{"formula": "BaO6Br2", "sg": "C2/c", "case": "(110) surface, 12.3 Å film", "xc": "r2SCAN+rVV10", "surface formation energy [J m-2]": 0.42}
{"formula": "(010)-oriented monoclinic CdGePAs surface", "sg": "Cc", "case": "t_film = 16.5 Å", "xc": "LDA", "remark": "doubtful: it includes the strain energy of another functional's geometry", "surface formation energy [J m-2]": 0.75}
{"formula": "(112̄0)-oriented trigonal NaIrS₂ surface", "sg": "P3̄m1", "case": "t_film = 9.1 Å", "xc": "LAK", "remark": "doubtful: it includes the strain energy of another functional's geometry", "surface formation energy [J m-2]": 1.13}
{"formula": "(100)-oriented tetragonal Co₆Pd surface", "sg": "I4/mmm", "case": "t_film = 6.3 Å", "xc": "PBEsol", "surface formation energy [J m-2]": 2.64}
{"formula": "(110)-oriented tetragonal Zr₂TiNb₂N₅ surface", "sg": "I4mm", "case": "t_film = 8.8 Å", "xc": "HSE06", "remark": "doubtful: it includes the strain energy of another functional's geometry", "surface formation energy [J m-2]": 1.24}
{"formula": "MgZr3N4", "sg": "I4/mmm", "case": "(100) surface, 9.0 Å film", "xc": "HISS", "remark": "doubtful: it includes the strain energy of another functional's geometry", "surface formation energy [J m-2]": 1.49}
{"formula": "(001)-oriented cubic Co₄GaSe₈ surface", "sg": "F4̄3m", "case": "t_film = 5.0 Å", "xc": "vdW-DF3-opt1", "remark": "doubtful: it includes the strain energy of another functional's geometry", "surface formation energy [J m-2]": 0.45}
{"formula": "(112̄0)-oriented trigonal Hf₂NiCu₃Ga₂ surface", "sg": "P3m1", "case": "t_film = 4.1 Å", "xc": "MACE-MPA-0 (machine-learned potential)", "surface formation energy [J m-2]": 1.47}